Calculated properties

crystal; space group; theory; energy of formation [eV per atom]; experiment
cubic LiCu3ZrSe4; P-43m, no. 215; r2SCAN+rVV10; -0.8; -
orthorhombic UPd2Ga; Pnma, no. 62; DFT-r2SCAN; -0.6; -
triclinic Bi2GeTeO8; P-1, no. 2; DFT-r2SCAN; -1.4; -
AuMoO2F4; P-1; DFT-r2SCAN; -1.9; -
Hg4SeF6; Fd-3m; DFT-r2SCAN; -1.4; -
rhombohedral TiP2Se3S3; R3, no. 146; DFT-r2SCAN; -0.6; -
tetragonal Mn2PdRhTe2; P-4m2, no. 115; DFT-r2SCAN; -0.5; -
Li2CoF6; P42/mnm; DFT-r2SCAN; -2.5; -
monoclinic YBS3; P21, no. 4; r2SCANh; -1.4; -
triclinic Al3BO6; P1, no. 1; DFT-r2SCAN; -3.1; -
monoclinic Mn2(SO4)3; C2, no. 5; r2SCAN+U; -1.6; Mn2(SO4)3 (phase not stated): formation enthalpy = -666.9 kcal/mol (298 K)
orthorhombic NaTcH8; Amm2, no. 38; DFT-r2SCAN; 0.0; -